Simulation summary

r2SCAN gives Pd dopant on the interfacial Ni site of the NiSi(101)/Si(111) contact (2D concentration of 1.95×10¹⁴ atoms per cm²) (remark: a nearly equal site gives another shift; an idealized interface; this method failed its lab check) a ΔE (interstitial in Si bulk minus main interface site) of 1.73 eV, an energy of an interstitial at the interface relative to the main interface site of -0.03 eV, a dopant energy on the Ni lattice site in the second NiSi atomic layer from the interface, relative to the primary interface site of 0.00 eV and a dopant energy on the Ni sublattice deep inside NiSi, relative to the primary interface site of 0.17 eV. r2SCAN gives Be in place of Ge or Si at the interface of Si0.5Ge0.5 on Si(001) (1.69×10¹⁴ per cm²) (remark: the alloy is an ordered stand-in) an energy change on moving the impurity from the main interface site to a substitutional site in the silicon interior of 0.54 eV, an energy change on moving the solute from the main interface site to a substitutional site in the 6th Si atomic layer of 0.52 eV, a solute energy relative to the main interface site (Si site, third atomic layer on the Si side) of 0.46 eV, a relative energy E_rel on a lattice site in the 1st atomic plane of Si (main interface site taken as zero) of 0.25 eV, a relative energy when substituting for Ge in the first Si0.5Ge0.5 atomic layer (main interface site = 0) of 0.24 eV and a relative energy when substituting for Si in the first Si0.5Ge0.5 atomic layer (main interface site = 0) of 0.16 eV. HSE06 gives the P-on-As substitutional defect at the interface of In0.5Al0.5As on (001)-oriented In0.5Ga0.5As (2D concentration of 1.44×10¹⁴ atoms per cm²) a dopant energy on the As sublattice deep inside In0.5Ga0.5As, relative to the primary interface site of 0.06 eV, a relative energy when substituting for As in the first In0.5Ga0.5As atomic layer (main interface site = 0) of 0.03 eV, a dopant energy on the As lattice site in the second In0.5Al0.5As atomic layer from the interface, relative to the primary interface site of 0.00 eV and a dopant energy on the As sublattice deep inside In0.5Al0.5As, relative to the primary interface site of 0.00 eV. r2SCAN gives As replacing Ge or Si at the interface between Si0.75Ge0.25 and the Si(110) substrate (2D concentration of 1.19×10¹⁴ atoms per cm²) (remark: the alloy is an ordered stand-in) an energy change on moving the impurity from the main interface site to a substitutional site in the silicon interior of 0.02 eV, a relative energy when substituting for Si in the 5th Si atomic layer (main interface site = 0) of 0.02 eV, a solute energy relative to the main interface site (Si site, third atomic layer on the Si side) of 0.02 eV, a dopant energy on the Si lattice site in the second Si atomic layer from the interface, relative to the primary interface site of 0.00 eV, a relative energy E_rel on a lattice site in the 1st atomic plane of Si (main interface site taken as zero) of 0.01 eV and a relative energy when substituting for Ge in the first Si0.75Ge0.25 atomic layer (main interface site = 0) of 0.00 eV.